Computed values

When SnO2 (P42/mnm) is measured, the formation enthalpy is -577.6 kJ/mol (298 K).
Task: estimate the PBEsol result for rutile tin dioxide (P4_2/mnm, no. 136).
Answer: formation energy per atom -1.77 eV/atom